{"compound": "NiAg8", "space_group": "I4/mmm", "system": "Au substituting for Ag (next to 10 Ag and 2 Ni), 1 in 24", "method": "DFT (PBEsol)", "substitution energy [eV]": -0.24}
{"compound": "Y8SiBi3Te4", "space_group": "R-3m, rhombohedral", "system": "neutral vacancy on the Y sublattice (next to 2 Bi, 1 Si and 3 Te), 32-atom cell", "method": "DFT (PBEsol)", "density of states within about 0.4 eV of the Fermi level [states/eV per atom]": 0.295}
{"compound": "Al2SiTe", "space_group": "I-42d, tetragonal", "system": "(110)-oriented surface, 18.9 Å film", "method": "DFT (PBEsol)", "ionization potential [eV]": 4.93}
{"compound": "HfY4N5", "space_group": "I4/m, tetragonal", "system": "P atom occupying a N lattice site (next to 2 Hf and 4 Y), 1 in 15", "method": "DFT (PBEsol)", "substitution energy [eV]": 2.30}